First-principles data

With mBEEF, we obtain for the Ag_Ta defect in trirutile Ta2VO6 (1-in-8 replacement) (remark: not the ground state; doubtful: it includes the strain energy of another functional's geometry) a ΔE_sub of 5.94 eV. Calculations on the (100) facet of LaCoSi3 [I4mm] (8.3 Å thick layer) with DFT-PBEsol yield a γ_surf of 1.43 J/m^2. Calculations on LaPdGaAl [R3m] with DFT-r2SCAN yield a DOS near E_F (about ±0.2 eV) of 0.597 states/eV per atom and a ⟨v_F⟩ of 4.218 10⁵ m/s. Calculations on Hf4Ni3Cu [Pm] with DFT (LDA) yield a DOS near E_F (about ±0.4 eV) of 0.749 states/eV per atom.